First-principles data

NiP (nickel monophosphide) in #61 by the RPA on formation and cohesion (on r²SCAN's orbitals) → E_f (RPA) -0.36 eV per atom, RPA cohesive energy 4.16 eV per atom
CsRh6Al4As2 in #123 by the RPA on formation and cohesion (on r²SCAN's orbitals) (remark: from grey As) → E_f (RPA) -0.84 eV per atom
orthorhombic tricopper germanide by the RPA on formation and cohesion (on r²SCAN's orbitals) → E_f (RPA) -0.02 eV per atom, RPA cohesive energy 3.43 eV per atom
YThN2 in #166 by the RPA on formation and cohesion (on r²SCAN's orbitals) → E_f (RPA) -1.66 eV per atom
Ba3SnO in #194 by the RPA on formation and cohesion (on r²SCAN's orbitals) (remark: from white Sn) → E_f (RPA) -1.59 eV per atom
YZrRe4 in #186 by the RPA on formation and cohesion (on r²SCAN's orbitals) (remark: from hcp Zr) → E_f (RPA) -0.28 eV per atom